formula & space group & method & remark & E$_{mix}$ (ref. SrBa$_{2}$PbTe$_{4}$ and SrCd$_{2}$PbTe$_{4}$, both P2/m) [meV atom⁻¹] \\
\hline
Sr$_{2}$BaCd$_{3}$Pb$_{2}$Te$_{8}$ & C2/m, monoclinic & DFT-r2SCAN & doubtful: the cell and its end members may not have kept one structure & 43.65 \\
SrBaCdPbTe$_{4}$ & P$\bar{1}$, triclinic & DFT (LDA) & doubtful: it includes the strain energy of another functional's geometry & 65.42 \\
Sr$_{2}$Ba$_{3}$CdPb$_{2}$Te$_{8}$ & C2/m, monoclinic & OFR2 & doubtful: it includes the strain energy of another functional's geometry & 38.42 \\